{"formula": "CuPdAu7", "sg": "#149", "xc": "rSCAN", "remark": "doubtful: it includes the strain energy of another functional's geometry", "mixing energy relative to Pd2Au7 and Cu2Au7 in the P-31m structure [meV per atom]": -6.334}